Computed values

Within r²SCAN, CuAlGe (0001) (space group R-3m) is found to have a work function of 4.74 eV.